First-principles data

r2SCAN+rVV10 predicts that 5-atom Ti cluster on the W(110) surface (most stable 3D or vertical isomer) has a r_min(Ti-Ti) within the cluster of 2.44 Å, a d_min(W_surf) of 2.43 Å, a qB(cluster) of 2.74 e, a net Hirshfeld spin moment of the cluster of 3.2 μ_B and a metal–support adhesion energy of the whole cluster, with the free cluster held in its adsorbed shape (positive if bound) of 15.90 eV.
r2SCAN-D4/SMD//B3LYP-D4 with no outer waters gives the aqueous conversion of [TaF3(OH)2(H2O)] (octahedral, singlet) to [TaOF3(H2O)2] (octahedral, singlet) (reaction balanced with liquid water) (remark: not checked against measurements) a standard Gibbs energy difference (products − reactants) at 25 °C of 3.9 kJ/mol.
DFT-r2SCAN gives t-phase (P42/nmc) HfO2 with Si dopants on 6.25% of cation sites filling adjacent cation planes in turn, planes normal to b in the polar phase (unstrained Hf30Si2O64 supercell) (remark: not checked against measurements; the tetragonal cell is distorted, and is tetragonal only on average; the atoms moved further after the cell was relaxed, which leaves some stress) a ⟨ε∞⟩ of 4.63.
optB88-vdW//rev-vdW-DF2 predicts that SiH2I* -> SiH2* + I* on PtSi(011) with Si termination, in the b < a < c setting (remark: not checked against measurements) has an energy change of the surface reaction, each species adsorbed on its own of -0.30 eV.
ωB97M-V//ωB97X-D3(BJ) gives gaseous CH2CHCHCH (remark: not checked against measurements) an adiabatic ionisation potential (AIP) for forming the rearranged cation of 6.84 eV.
r2SCAN+rVV10 gives polar orthorhombic (Pca21) ZrO2 ((001) layer strained biaxially by -3%, no domain walls, long axis as 1 and polarization direction as 3, fluorite taken as the nonpolar reference) (remark: not checked against measurements; functionals disagree widely) a 33 component of the piezoelectric stress tensor e of -0.60 C/m2.
DD-r2SCAN gives K on Zn's site in wurtzite ZnO (space group P63mc) (in its lowest form at each charge) (remark: not checked against measurements) an Ω_rel for q = -1 with EF at the valence-band maximum of 11.7 Å^3, a relaxation volume ΔV_rel of the -1 charge state, Fermi energy at the conduction band edge of 9.2 Å^3, a slope of defect formation energy vs. (001) biaxial tensile strain, charge state -1, Fermi level at VBM of -119 meV/% and a strain sensitivity of the charged-state formation energy at the VBM, q = -1, uniaxial tensile stress along [100], signed per unit tensile strain of -33 meV/%.
LAK on r2SCAN geometries gives an In atom (bonded to 6 O at 2.13 to 2.26 Å) in a-InZnO (In:Zn = 1:2) (sample 2, generated by quenching, no defect introduced) (remark: such values missed their lab check, which had only other elements; a learned potential made the glass) a nuclear quadrupole interaction constant C_Q(¹¹⁵In) of 140 MHz.